Relaxed structures from a DFT study of interstitial O near the interface of Al2SiO5 on GaN(0001)

They can include metastable forms and reference structures, such as a clean host or a free molecule. Learned potentials proposed many of the starting structures, and made any amorphous part.

A periodic cell (Al30Ga75H4N75O77Si15, charge +1, net moment 1 μB), relaxed in r2SCAN:
276
Lattice="11.4785 0 0 -0.4415 11.47 0 0.5053 -0.5656 23.5528" pbc="T T T"
N 3.573 0.905 0.045
N 5.002 6.263 -0.002
N 0.447 1.674 0.068
N 2.686 3.943 0.085
N 8.075 5.551 0.096
N 10.258 7.841 0.072
N 7.206 8.627 0.068
N 0.971 10.145 0.054
N 9.365 10.871 0.092
N 1.864 7.052 0.297
Ga 8.439 0.719 0.514
Ga 5.363 1.495 0.515
Ga 3.73 7.527 0.518
Ga 10.659 3.015 0.633
Ga 7.554 3.732 0.552
Ga 4.492 4.504 0.585
Ga 9.876 6.01 0.62
Ga 6.72 6.833 0.63
Ga 5.827 9.856 0.569
Ga 2.784 10.544 0.602
Ga 2.228 2.171 0.691
Ga 1.399 5.189 0.722
Ga 8.916 9.079 0.725
Ga -0.351 11.396 0.724
Ga 0.485 8.411 0.757
N 8.453 0.685 2.496
N 5.375 1.445 2.496
N 7.579 3.743 2.524
N 5.82 9.875 2.543
N 2.278 2.187 2.621
N 10.671 2.988 2.59
N 4.485 4.506 2.563
N 9.819 6.044 2.587
N 6.707 6.818 2.593
O 3.627 7.562 2.614
N 8.928 9.102 2.649
N 2.735 10.599 2.572
N -0.363 11.386 2.646
N 1.423 5.272 2.652
N 0.525 8.364 2.688
Ga 6.704 0.195 3.188
Ga 3.626 0.926 3.214
Ga 8.895 2.468 3.183
Ga 5.823 3.222 3.177
Ga 2.744 3.973 3.244
Ga 8.043 5.521 3.195
Ga 4.998 6.229 3.228
Ga 7.145 8.601 3.225
Ga 4.084 9.418 3.24
Ga 9.335 10.9 3.241
Ga 0.506 1.708 3.26
Ga 11.11 4.758 3.252
Ga 1.792 7.048 3.271
Ga 10.231 7.819 3.281
Ga 0.976 10.143 3.292
N 6.706 0.18 5.144
N 8.912 2.463 5.138
N 5.821 3.232 5.131
N 8.034 5.525 5.149
N 4.934 6.29 5.149
N 3.619 0.926 5.167
N 0.524 1.698 5.204
N 2.737 3.981 5.185
N 11.128 4.759 5.187
N 1.864 7.064 5.191
N 10.248 7.827 5.215
N 7.143 8.595 5.172
N 4.058 9.346 5.163
N 0.976 10.133 5.225
N 9.352 10.89 5.184
Ga 8.472 0.691 5.809
Ga 5.38 1.455 5.793
Ga 2.295 2.2 5.835
Ga 10.672 2.974 5.809
Ga 7.588 3.735 5.781
Ga 4.501 4.5 5.803
Ga 1.419 5.263 5.818
Ga 9.8 6.034 5.808
Ga 6.707 6.802 5.792
Ga 3.632 7.565 5.824
Ga 8.91 9.105 5.824
Ga 5.825 9.868 5.816
Ga 11.554 -0.081 5.858
Ga 0.539 8.348 5.852
Ga 2.741 10.625 5.855
N 5.373 1.462 7.734
N 7.592 3.732 7.729
N 4.495 4.511 7.742
N 9.819 6.036 7.74
N 6.695 6.796 7.731
N 11.554 -0.096 7.814
N 8.487 0.686 7.754
N 2.294 2.2 7.795
N 10.686 2.974 7.752
N 1.426 5.274 7.755
N 3.637 7.563 7.755
N 0.559 8.356 7.796
N 8.918 9.094 7.768
N 5.814 9.866 7.759
N 2.742 10.614 7.804
Ga 8.04 5.53 8.329
Ga 6.707 0.197 8.358
Ga 3.635 0.924 8.426
Ga 0.512 1.696 8.415
Ga 8.925 2.472 8.39
Ga 5.817 3.245 8.378
Ga 2.742 4.002 8.407
Ga 11.14 4.756 8.375
Ga 4.938 6.28 8.419
Ga 1.88 7.055 8.406
Ga 10.263 7.822 8.382
Ga 7.145 8.578 8.382
Ga 9.336 10.866 8.447
Ga 4.06 9.326 8.451
Ga 0.98 10.139 8.489
N 8.065 5.546 10.249
N 6.704 0.222 10.276
N 8.94 2.486 10.346
N 5.81 3.261 10.319
N 11.158 4.751 10.319
N 1.893 7.05 10.331
N 10.301 7.81 10.315
N 7.134 8.564 10.313
N 3.635 0.918 10.385
N 0.497 1.69 10.372
N 2.734 4.003 10.37
N 4.933 6.259 10.369
N 4.059 9.298 10.4
N 9.301 10.848 10.421
N 0.975 10.172 10.495
Ga 5.401 1.462 10.947
Ga 2.283 2.202 10.894
Ga 7.592 3.792 10.868
Ga 9.822 6.037 10.869
Ga 6.711 6.776 10.909
Ga 0.577 8.321 10.946
Ga 5.837 9.879 10.906
Ga 8.432 0.707 10.973
Ga 10.69 3.002 10.99
Ga 4.496 4.506 11.045
Ga 1.423 5.297 10.964
Ga 8.9 9.01 11.025
Ga 11.48 -0.069 11.059
Ga 3.634 7.519 11.125
Ga 2.808 10.6 11.127
H 8.999 8.615 12.496
O 6.021 10.335 12.611
O 7.572 3.829 12.714
O 9.783 5.664 12.711
O 6.834 6.407 12.693
O 0.989 8.205 12.742
O 8.353 1.079 12.835
O 5.464 1.807 12.806
O 2.246 2.073 12.756
O 11.092 0.365 12.906
O 11.103 3.151 12.889
O 4.172 4.158 12.906
O 1.172 5.459 12.857
O 3.577 7.069 12.901
O 3.325 10.549 12.889
Al 7.121 2.254 13.414
Al 0.618 1.77 13.515
Al 11.134 4.826 13.491
Al 8.185 5.429 13.522
Al 3.877 2.243 13.594
Al 2.151 6.65 13.782
Al 9.515 0.181 13.887
O 8.156 10.089 14.008
Si 6.471 10.079 14.097
Si 0.575 8.84 14.171
Al 6.361 7.058 14.299
Si 4.296 4.771 14.432
O 1.365 10.216 14.444
Si 2.887 10.838 14.397
O 10.514 8.899 14.457
O 8.139 7.046 14.621
O 5.947 8.662 14.646
O 3.48 0.942 14.717
Al 8.859 8.637 14.845
O 8.723 4.497 14.917
O 5.56 5.617 14.855
O 7.153 2.401 15.083
O 4.14 3.254 15.12
O 2.928 5.461 15.064
O 1.168 7.548 15.057
O 6.509 -0.269 15.153
O 0.796 1.718 15.179
O 11.168 5.253 15.257
O 9.726 0.761 15.462
O 3.584 10.298 15.838
Si 9.75 4.768 16.055
Al 0.085 6.768 16.391
O 8.652 9.23 16.422
Al 1.101 0.934 16.622
Si 6.723 2.442 16.575
Al 5.22 11.053 16.645
Al 3.766 2.309 16.666
O 5.382 1.487 16.838
O 10.058 3.398 16.918
Al 2.674 4.918 16.874
O 0.775 10.667 16.872
Al 9.504 1.327 17.021
O 1.607 3.504 16.995
O 9.722 6.129 16.986
O 6.586 3.889 17.221
O 2.738 1.024 17.331
O 1.498 6.187 17.296
O 11.196 8.187 17.345
Al 2.679 10.685 17.379
O 7.806 1.619 17.542
O 3.996 6.7 17.584
O 3.957 3.848 17.682
O 6.546 10.11 17.747
Al 11.617 3.257 17.81
O 6.764 6.817 17.751
Si 8.164 9.696 17.831
O 11.282 1.406 17.921
Si 0.414 9.467 17.922
O 2.055 9.095 18.107
O 9.371 -0.283 18.234
Al 2.48 7.372 18.197
O 4.235 10.808 18.207
Al 8.47 6.761 18.259
Si 5.355 6.934 18.496
Al 5.504 4.073 18.564
O 8.482 8.47 18.848
Al 5.46 10.087 19.225
O 11.277 10.199 19.189
Al 10.751 0.126 19.267
O 11.275 4.069 19.306
O 8.802 5.333 19.316
O 5.005 8.316 19.327
Al 7.499 1.721 19.377
O 9.102 2.554 19.523
O 5.366 5.592 19.516
O 6.16 2.817 19.635
Si 9.691 4.102 19.757
O 2.095 6.922 19.774
O 7.061 0.061 19.929
O 10.661 0.879 20.915
Si 2.514 6.333 21.146
O 5.324 10.058 21.113
O 2.313 4.725 21.231
O 1.739 -0.39 21.337
O 1.381 2.567 21.319
O 11.522 5.96 21.278
O 9.342 7.357 21.348
O 2.91 9.025 21.308
O 7.591 1.889 21.368
O 4.573 2.608 21.423
O 10.024 3.786 21.378
O 6.35 7.506 21.365
O 0.167 8.673 21.414
O 8.015 9.907 21.364
Al 9.384 2.102 21.538
Si 6.202 2.909 21.513
Al 0.395 4.238 21.503
O 6.695 4.446 21.501
Al 5.715 5.866 21.452
O 4.081 6.643 21.491
Al 4.606 8.445 21.474
Si 6.726 10.851 21.489
Al 7.908 8.191 21.718
Al 0.815 0.977 21.761
Al 3.009 3.203 21.785
Si 10.858 7.307 21.836
Si 1.492 9.547 21.809
H 4.024 0.335 22.577
H 8.563 4.999 22.628
N 1.856 6.953 22.622
H 9.882 10.229 22.625
N 7.15 -0.339 23.284
N 9.436 1.92 23.442
N 6.291 2.687 23.431
N 11.697 4.19 23.502
N 4.603 8.726 23.508

A periodic cell (Al30Ga75H4N75O77Si15, charge +2), relaxed in r2SCAN:
276
Lattice="11.4785 0 0 -0.4415 11.47 0 0.5053 -0.5656 23.5528" pbc="T T T"
N 3.564 0.905 0.041
N 0.439 1.68 0.062
N 2.68 3.953 0.061
N 8.062 5.557 0.1
N 1.739 7.182 0.131
N 10.262 7.86 0.092
N 7.197 8.625 0.065
N 0.952 10.144 0.062
N 9.353 10.878 0.097
Ga 8.427 0.724 0.524
Ga 5.356 1.492 0.521
Ga 3.759 7.523 0.512
Ga 10.643 3.016 0.629
Ga 7.541 3.735 0.556
Ga 4.489 4.494 0.587
Ga 9.862 6.019 0.626
Ga 6.708 6.836 0.628
Ga 5.819 9.855 0.568
Ga 2.773 10.548 0.606
Ga 2.221 2.168 0.686
Ga 1.377 5.137 0.718
Ga 8.894 9.092 0.738
Ga -0.369 11.41 0.733
Ga 0.426 8.472 0.849
N 8.445 0.69 2.499
N 5.367 1.448 2.496
N 7.57 3.748 2.522
N 5.809 9.878 2.537
N 2.269 2.199 2.611
N 10.665 2.999 2.581
N 4.475 4.508 2.557
N 1.417 5.301 2.618
N 9.808 6.054 2.585
N 6.692 6.824 2.587
O 3.592 7.562 2.562
N 2.723 10.607 2.569
N -0.371 11.393 2.649
N 0.517 8.375 2.731
N 8.918 9.108 2.655
Ga 6.696 0.198 3.193
Ga 3.619 0.937 3.217
Ga 8.887 2.475 3.186
Ga 5.816 3.224 3.181
Ga 2.739 3.982 3.242
Ga 8.03 5.525 3.198
Ga 4.99 6.228 3.228
Ga 7.132 8.605 3.232
Ga 4.075 9.431 3.24
Ga 0.498 1.719 3.263
Ga 11.096 4.768 3.252
Ga 1.787 7.056 3.295
Ga 10.208 7.822 3.305
Ga 0.972 10.167 3.318
Ga 9.326 10.907 3.253
N 6.7 0.183 5.143
N 8.907 2.47 5.135
N 5.814 3.238 5.129
N 8.028 5.531 5.146
N 4.924 6.298 5.141
N 3.613 0.932 5.164
N 0.519 1.705 5.2
N 2.727 3.99 5.175
N 11.126 4.767 5.178
N 1.86 7.068 5.198
N 10.241 7.832 5.226
N 7.136 8.6 5.172
N 4.05 9.349 5.156
N 0.972 10.141 5.237
N 9.348 10.895 5.189
Ga 8.466 0.697 5.813
Ga 5.376 1.46 5.795
Ga 2.29 2.206 5.836
Ga 10.667 2.98 5.811
Ga 7.582 3.74 5.783
Ga 4.494 4.505 5.803
Ga 1.413 5.267 5.828
Ga 9.794 6.037 5.814
Ga 6.701 6.807 5.795
Ga 3.629 7.572 5.834
Ga 8.902 9.111 5.834
Ga 5.818 9.872 5.822
Ga 11.547 -0.072 5.868
Ga 0.532 8.356 5.864
Ga 2.739 10.632 5.864
N 5.373 1.465 7.731
N 10.684 2.978 7.749
N 7.591 3.736 7.725
N 4.492 4.515 7.738
N 9.816 6.038 7.741
N 6.692 6.799 7.729
N 11.552 -0.091 7.817
N 8.485 0.689 7.753
N 2.293 2.204 7.79
N 1.422 5.278 7.757
N 3.635 7.569 7.759
N 0.558 8.36 7.8
N 8.915 9.096 7.772
N 5.809 9.868 7.76
N 2.743 10.618 7.807
Ga 8.037 5.533 8.332
Ga 6.706 0.199 8.358
Ga 3.635 0.93 8.427
Ga 0.511 1.701 8.418
Ga 8.924 2.475 8.392
Ga 5.816 3.249 8.376
Ga 2.74 4.004 8.408
Ga 11.136 4.758 8.379
Ga 4.936 6.284 8.42
Ga 1.878 7.059 8.412
Ga 10.262 7.824 8.387
Ga 7.142 8.58 8.387
Ga 9.335 10.869 8.449
Ga 4.057 9.331 8.465
Ga 0.981 10.144 8.493
N 8.065 5.547 10.249
N 6.708 0.22 10.274
N 8.941 2.487 10.344
N 5.814 3.264 10.313
N 11.156 4.749 10.318
N 1.893 7.052 10.334
N 10.305 7.809 10.316
N 7.135 8.565 10.317
N 3.642 0.924 10.381
N 0.501 1.692 10.372
N 2.732 4.004 10.366
N 4.934 6.263 10.364
N 4.057 9.302 10.416
N 9.305 10.847 10.418
N 0.981 10.175 10.493
Ga 5.41 1.464 10.942
Ga 2.288 2.204 10.894
Ga 7.594 3.793 10.871
Ga 9.823 6.037 10.87
Ga 6.711 6.776 10.91
Ga 5.841 9.881 10.912
Ga 8.438 0.705 10.967
Ga 10.691 3 10.993
Ga 4.498 4.509 11.033
Ga 1.42 5.297 10.959
Ga 0.58 8.326 10.95
Ga 8.904 9.009 11.025
Ga 11.485 -0.07 11.053
Ga 3.633 7.515 11.131
Ga 2.809 10.613 11.134
H 9.013 8.61 12.494
O 6.026 10.342 12.616
O 7.582 3.823 12.718
O 9.781 5.656 12.707
O 6.828 6.397 12.691
O 1.015 8.232 12.743
O 8.374 1.067 12.829
O 5.492 1.801 12.803
O 2.269 2.051 12.758
O 1.157 5.464 12.847
O 11.11 0.351 12.899
O 11.115 3.141 12.89
O 4.18 4.157 12.884
O 3.582 7.048 12.908
O 3.315 10.649 12.903
Al 7.15 2.244 13.415
Al 0.632 1.756 13.513
Al 11.128 4.819 13.49
Al 8.186 5.429 13.521
Al 3.906 2.242 13.565
Al 2.151 6.63 13.777
Al 9.536 0.161 13.87
O 8.176 10.07 14.006
Si 6.491 10.07 14.094
Si 0.604 8.846 14.181
Al 6.361 7.061 14.292
Si 4.306 4.771 14.413
Si 2.898 10.872 14.426
O 10.541 8.883 14.473
O 1.394 10.215 14.491
O 8.139 7.045 14.608
O 5.944 8.663 14.641
O 3.53 0.985 14.778
Al 8.88 8.621 14.841
O 8.723 4.516 14.928
O 5.541 5.639 14.858
O 2.891 5.376 15.039
O 7.235 2.372 15.087
O 4.223 3.246 15.08
O 1.2 7.543 15.053
O 6.555 -0.285 15.165
O 0.836 1.677 15.166
O 11.168 5.262 15.254
O 9.747 0.727 15.451
O 3.614 10.318 15.847
Si 9.747 4.8 16.066
Al 0.096 6.778 16.371
O 8.657 9.174 16.434
Al 3.89 2.206 16.544
Si 6.799 2.424 16.574
Al 5.258 11.007 16.647
Al 1.167 1.087 16.696
O 5.476 1.443 16.837
Al 2.548 4.752 16.797
O 0.806 10.771 16.934
Al 9.507 1.159 17.037
O 1.465 3.384 17.049
O 10.01 3.482 16.992
O 9.736 6.177 16.983
O 6.589 3.864 17.214
O 1.513 6.127 17.25
O 11.254 8.216 17.312
O 2.822 1.06 17.358
Al 2.701 10.714 17.389
O 4.064 6.832 17.532
O 7.861 1.609 17.572
O 3.916 3.804 17.587
O 6.791 6.847 17.766
Si 8.174 9.643 17.841
O 6.564 10.07 17.759
Al 11.495 3.256 17.908
Si 0.451 9.503 17.906
O 11.226 1.406 17.969
Al 2.5 7.363 18.091
O 2.084 9.101 18.072
O 9.39 -0.34 18.236
O 4.263 10.798 18.213
Al 8.49 6.772 18.253
Al 5.453 4.051 18.511
Si 5.372 6.965 18.486
O 8.518 8.457 18.888
Al 5.479 10.092 19.237
O 11.3 10.177 19.206
Al 10.758 0.088 19.289
O 8.792 5.364 19.335
Al 7.479 1.721 19.384
O 11.254 4.09 19.422
O 5.042 8.32 19.398
O 5.342 5.581 19.471
O 9.071 2.58 19.593
O 6.131 2.812 19.621
O 2.116 6.903 19.679
Si 9.637 4.129 19.816
O 7.072 0.043 19.926
O 10.653 0.871 20.924
Si 2.551 6.301 21.031
O 5.299 10.076 21.137
O 2.322 4.706 21.171
O 1.775 -0.388 21.347
O 1.368 2.559 21.312
O 7.558 1.858 21.377
O 4.56 2.571 21.425
O 9.98 3.826 21.435
Al 5.722 5.842 21.399
O 11.617 6.001 21.356
O 9.352 7.307 21.374
O 6.364 7.475 21.372
Al 4.625 8.425 21.425
O 0.114 8.721 21.426
O 2.866 8.925 21.351
O 7.999 9.892 21.372
Al 9.36 2.109 21.54
Si 6.183 2.89 21.508
Al 0.38 4.221 21.451
O 6.691 4.423 21.489
O 4.087 6.618 21.46
Si 6.718 10.851 21.5
Al 7.917 8.173 21.711
Al 0.812 0.966 21.759
Al 3.001 3.188 21.76
Si 1.467 9.545 21.823
Si 10.862 7.338 21.869
N 1.843 6.966 22.503
H 4.023 0.339 22.573
H 8.557 5.002 22.633
H 9.868 10.236 22.63
N 7.142 -0.345 23.294
N 9.422 1.924 23.441
N 6.28 2.684 23.43
N 11.689 4.202 23.484
N 5.492 5.681 23.535
N 4.583 8.716 23.497

A periodic cell (Al30Ga75H4N75O77Si15, charge +2, net moment 2 μB), relaxed in HSE06:
276
Lattice="11.4785 0 0 -0.4415 11.47 0 0.5053 -0.5656 23.5528" pbc="T T T"
N 3.563 0.918 0.047
N 4.963 6.273 0
N 0.437 1.682 0.068
N 2.663 3.966 0.079
N 8.052 5.556 0.103
N 10.268 7.837 0.065
N 7.198 8.627 0.075
N 0.973 10.141 0.051
N 9.36 10.873 0.093
N 1.875 7.05 0.264
Ga 8.431 0.723 0.524
Ga 5.356 1.504 0.525
Ga 10.631 3.011 0.63
Ga 7.532 3.734 0.557
Ga 4.474 4.512 0.594
Ga 9.854 6.004 0.627
Ga 6.701 6.835 0.627
Ga 3.795 7.583 0.591
Ga 5.831 9.877 0.569
Ga 2.789 10.562 0.609
Ga 2.22 2.177 0.69
Ga 8.901 9.086 0.725
Ga -0.363 11.411 0.723
Ga 1.343 5.121 0.763
Ga 0.405 8.491 0.806
N 8.452 0.685 2.499
N 5.371 1.446 2.5
N 7.571 3.743 2.525
N 5.819 9.879 2.542
N 2.272 2.193 2.616
N 10.664 2.988 2.584
N 4.475 4.509 2.567
N 9.812 6.044 2.586
N 6.697 6.82 2.59
O 3.62 7.569 2.61
N 8.931 9.099 2.644
N 2.734 10.604 2.572
N -0.362 11.381 2.64
N 1.412 5.274 2.66
N 0.536 8.354 2.68
Ga 6.703 0.199 3.195
Ga 3.622 0.935 3.219
Ga 8.887 2.469 3.187
Ga 5.817 3.223 3.183
Ga 8.032 5.52 3.198
Ga 5.003 6.221 3.244
Ga 7.142 8.602 3.228
Ga 9.334 10.9 3.245
Ga 0.501 1.71 3.26
Ga 2.742 3.97 3.257
Ga 11.093 4.753 3.266
Ga 1.795 7.039 3.294
Ga 10.219 7.812 3.291
Ga 4.089 9.439 3.255
Ga 0.983 10.154 3.303
N 6.704 0.18 5.144
N 8.909 2.465 5.135
N 5.817 3.234 5.13
N 8.031 5.527 5.146
N 3.616 0.928 5.165
N 0.522 1.698 5.198
N 2.734 3.983 5.187
N 11.124 4.759 5.188
N 4.931 6.293 5.153
N 1.864 7.065 5.195
N 10.251 7.828 5.212
N 7.143 8.597 5.168
N 4.058 9.349 5.165
N 0.977 10.13 5.221
N 9.352 10.89 5.181
Ga 8.47 0.692 5.809
Ga 5.379 1.457 5.795
Ga 2.292 2.2 5.838
Ga 10.669 2.971 5.812
Ga 7.586 3.736 5.781
Ga 4.5 4.5 5.81
Ga 1.416 5.262 5.826
Ga 9.796 6.034 5.811
Ga 6.707 6.805 5.797
Ga 3.633 7.569 5.835
Ga 8.909 9.106 5.826
Ga 5.827 9.87 5.823
Ga 11.553 -0.08 5.859
Ga 0.538 8.35 5.861
Ga 2.741 10.628 5.862
N 8.488 0.686 7.748
N 5.375 1.462 7.73
N 10.687 2.973 7.747
N 7.593 3.733 7.723
N 4.495 4.512 7.742
N 9.818 6.037 7.737
N 6.695 6.797 7.729
N 11.557 -0.095 7.808
N 2.295 2.2 7.79
N 1.425 5.275 7.754
N 3.636 7.567 7.758
N 0.56 8.358 7.794
N 8.919 9.093 7.763
N 5.813 9.865 7.76
N 2.744 10.615 7.804
Ga 8.04 5.53 8.327
Ga 6.709 0.196 8.356
Ga 3.637 0.927 8.425
Ga 0.514 1.697 8.413
Ga 8.926 2.472 8.387
Ga 5.819 3.245 8.375
Ga 2.741 4.001 8.405
Ga 11.138 4.755 8.371
Ga 4.938 6.282 8.418
Ga 1.879 7.057 8.408
Ga 10.264 7.822 8.381
Ga 7.146 8.578 8.383
Ga 9.339 10.867 8.44
Ga 4.059 9.329 8.462
Ga 0.983 10.141 8.49
N 8.066 5.544 10.242
N 6.71 0.219 10.27
N 8.944 2.487 10.338
N 5.816 3.263 10.311
N 11.156 4.747 10.309
N 1.89 7.051 10.329
N 10.308 7.807 10.308
N 7.136 8.563 10.313
N 3.644 0.923 10.378
N 0.503 1.691 10.366
N 2.731 4.002 10.362
N 4.935 6.26 10.361
N 4.057 9.299 10.414
N 9.307 10.85 10.407
N 0.98 10.174 10.486
Ga 5.412 1.464 10.939
Ga 2.289 2.201 10.891
Ga 7.597 3.791 10.867
Ga 9.825 6.035 10.858
Ga 6.714 6.772 10.902
Ga 0.58 8.326 10.948
Ga 5.842 9.881 10.909
Ga 11.485 -0.068 11.045
Ga 8.44 0.707 10.959
Ga 10.695 3 10.986
Ga 4.496 4.505 11.028
Ga 1.418 5.295 10.954
Ga 8.907 9.011 11.009
Ga 3.63 7.51 11.123
Ga 2.808 10.612 11.128
H 9.029 8.619 12.485
O 6.014 10.342 12.614
O 7.586 3.82 12.712
O 9.78 5.654 12.692
O 6.832 6.389 12.681
O 1.01 8.238 12.742
O 8.369 1.067 12.82
O 5.491 1.808 12.798
O 2.267 2.051 12.752
O 1.145 5.465 12.838
O 11.104 0.359 12.887
O 11.119 3.145 12.882
O 4.172 4.153 12.881
O 3.566 7.033 12.895
O 3.288 10.646 12.904
Al 7.15 2.247 13.415
Al 0.629 1.758 13.508
Al 11.119 4.82 13.487
Al 8.19 5.429 13.509
Al 3.903 2.242 13.56
Al 2.141 6.623 13.769
Al 9.53 0.164 13.859
O 8.177 10.069 13.988
Si 6.493 10.065 14.085
Si 0.603 8.839 14.183
Al 6.363 7.054 14.278
Si 4.294 4.769 14.406
Si 2.888 10.873 14.428
O 10.541 8.867 14.471
O 1.392 10.201 14.511
O 8.137 7.043 14.592
O 5.952 8.655 14.62
O 3.527 0.985 14.77
O 5.523 5.646 14.842
Al 8.876 8.618 14.826
O 8.743 4.525 14.911
O 2.879 5.364 15.037
O 1.202 7.534 15.046
O 7.235 2.379 15.086
O 4.22 3.245 15.073
O 6.563 -0.3 15.167
O 0.83 1.667 15.159
O 11.172 5.277 15.249
O 9.734 0.726 15.438
O 3.614 10.329 15.844
Si 9.753 4.823 16.058
Al 0.102 6.787 16.37
O 8.639 9.175 16.414
Al 3.91 2.211 16.538
Si 6.807 2.421 16.575
Al 5.257 11.004 16.642
Al 1.184 1.126 16.7
O 5.488 1.438 16.83
Al 2.531 4.738 16.794
Al 9.497 1.106 17.033
O 10.006 3.522 16.993
O 9.733 6.2 16.968
O 0.818 10.802 16.964
O 1.452 3.361 17.055
O 6.579 3.85 17.224
O 1.51 6.12 17.265
O 11.276 8.233 17.299
O 2.84 1.074 17.352
Al 2.706 10.727 17.386
O 7.871 1.612 17.576
O 3.909 3.807 17.578
O 4.046 6.84 17.573
O 6.78 6.836 17.776
Si 8.168 9.631 17.826
O 6.566 10.076 17.761
Al 11.47 3.252 17.903
Si 0.461 9.517 17.909
O 11.204 1.403 17.959
Al 2.481 7.367 18.117
O 2.088 9.112 18.07
O 9.395 -0.36 18.225
Al 8.483 6.766 18.247
O 4.271 10.802 18.207
Al 5.442 4.059 18.514
Si 5.367 6.97 18.503
O 8.515 8.449 18.866
Al 5.485 10.101 19.238
O 11.29 10.167 19.212
Al 10.756 0.086 19.285
O 8.803 5.369 19.33
Al 7.466 1.739 19.389
O 11.245 4.061 19.424
O 5.063 8.332 19.402
O 5.334 5.584 19.479
O 9.05 2.591 19.605
O 6.112 2.821 19.634
O 2.054 6.963 19.718
Si 9.637 4.131 19.817
O 7.087 0.058 19.929
O 10.64 0.882 20.915
Si 2.504 6.322 21.044
O 5.316 10.092 21.133
O 2.301 4.726 21.167
O 1.719 -0.379 21.347
O 1.356 2.578 21.33
O 11.565 5.982 21.3
O 2.908 9.018 21.325
O 7.534 1.874 21.387
O 4.538 2.602 21.438
O 9.962 3.826 21.437
Al 5.684 5.861 21.414
O 4.052 6.647 21.426
O 9.335 7.366 21.361
O 6.34 7.487 21.398
Al 4.617 8.449 21.428
O 7.998 9.904 21.385
Al 9.341 2.116 21.535
Si 6.161 2.908 21.514
Al 0.357 4.233 21.459
O 6.653 4.443 21.506
O 0.219 8.63 21.451
Si 6.723 10.868 21.5
Al 7.891 8.19 21.726
Al 0.788 0.988 21.764
Al 2.981 3.215 21.779
Si 10.842 7.304 21.83
Si 1.503 9.568 21.804
H 4.026 0.353 22.581
H 8.546 4.993 22.638
H 9.862 10.238 22.628
N 1.981 6.832 22.663
N 7.147 -0.329 23.296
N 9.413 1.921 23.439
N 6.265 2.698 23.44
N 11.672 4.192 23.495
N 4.602 8.745 23.509
